Simulation summary

ωB97M(2)//PBE0-D3(BJ) predicts that the gas-phase reaction Zr(NMe2)(OH)3 → Zr(OH)3 + NMe2 (remark: not checked against measurements) has a DH_298 (bond dissociation enthalpy) of 356.7 kJ mol⁻¹.
ωB97M(2)//PBE0-D3(BJ) predicts that the gas-phase reaction GeH3(NH2) → GeH2(NH2) + H has a DH_298 (bond dissociation enthalpy) of 341.8 kJ mol⁻¹.
ωB97M-V//PBE0-D3(BJ) predicts that the gas-phase reaction In(NHtBu)3 → In(NHtBu)2 + NHtBu (remark: not checked against measurements) has a DH_298 (bond dissociation enthalpy) of 279.0 kJ mol⁻¹, a reaction free energy at 298 K and 1 bar of 220 kJ mol⁻¹, a reaction free energy at 500 K and 1 bar of 177 kJ mol⁻¹ and a reaction free energy at 700 K and 1 bar of 134 kJ mol⁻¹.
ωB97M-V//PBE0-D3(BJ) predicts that the gas-phase reaction GeCl2(PH3) → GeCl2 + PH3 (remark: not checked against measurements) has a DH_298 (bond dissociation enthalpy) of 35.1 kJ mol⁻¹, a reaction free energy at 298 K and 1 bar of -4 kJ mol⁻¹, a reaction free energy at 500 K and 1 bar of -32 kJ mol⁻¹ and a reaction free energy at 700 K and 1 bar of -59 kJ mol⁻¹.
r2SCAN-D4//PBE0-D3(BJ) predicts that the gas-phase reaction BiH2(OiPr) → BiH2 + OiPr (remark: not checked against measurements) has a DH_298 (bond dissociation enthalpy) of 218.1 kJ mol⁻¹.
CCSD(T)//PBE0-D3(BJ) predicts that the gas-phase reaction BF(OH)2 → B(OH)2 + F (remark: not checked against measurements) has a DH_298 (bond dissociation enthalpy) of 701.6 kJ mol⁻¹.
ωB97M-V//PBE0-D3(BJ) gives the gas-phase reaction Cr(CO)5(N2) → Cr(CO)5 + N2 (remark: this method missed its lab check) a DH_298 (bond dissociation enthalpy) of 78.9 kJ mol⁻¹, a reaction free energy at 298 K and 1 bar of 35 kJ mol⁻¹, a reaction free energy at 500 K and 1 bar of 4 kJ mol⁻¹ and a reaction free energy at 700 K and 1 bar of -27 kJ mol⁻¹.
PBE0-D3(BJ) predicts that the gas-phase reaction SnMe3F → SnMe2F + Me has a DH_298 (bond dissociation enthalpy) of 283.7 kJ mol⁻¹ and a reaction entropy at 298 K and 1 bar of 164 J/(mol K).